First-principles data

At the DFT-HSE06 level, PtPd [P-6m2] (remark: doubtful: it includes the strain energy of another functional's geometry) shows an E − E(CuPt-type) of 55.05 meV atom⁻¹.